First-principles data

1. Cs2La2CeS6 [#12], at 300 kelvin: r2SCAN+rVV10 lattice thermal conductivity (a) 2.7 W/(m K), lattice thermal conductivity (b) 2.4 W/(m K), lattice thermal conductivity (c) 1.4 W/(m K)
2. ZrPO4 [#8], at 600 kelvin: r2SCAN lattice thermal conductivity 2.8 W/(m K), isotopically pure lattice thermal conductivity 2.8 W/(m K), lattice thermal conductivity in 100 nm grains 2.4 W/(m K), lattice thermal diffusivity 1.1 mm²/s, isochoric heat capacity 2.65 MJ/(m³ K), heat capacity weighted anharmonic linewidth percent of frequency 4.4
3. SiS2 (silicon(IV) sulfide) [#14], at 300 kelvin: r2SCAN+rVV10 lattice thermal conductivity (a) 1.5 W/(m K), lattice thermal conductivity (b) 4.8 W/(m K), lattice thermal conductivity (c) 8.1 W/(m K)
4. CsTmZnSe3 [#63], at 600 kelvin: r2SCAN+rVV10 lattice thermal conductivity (a) 1.3 W/(m K), lattice thermal conductivity (b) 0.36 W/(m K), lattice thermal conductivity (c) 0.78 W/(m K)